Task: estimate the RPBE//r2SCAN+rVV10 result for the reaction H* + H* → H2(g) (recombinative desorption) at neighbouring atoms of two dimers in one row (Ge-H and Si-H) on H-covered Ge(001)-2×1 (2.56 nm² cell) (remark: not checked against measurements).
Answer: E_rxn to fully separated products 1.66 eV, reaction energy with products still adsorbed 1.69 eV and E_des of the gaseous product -0.03 eV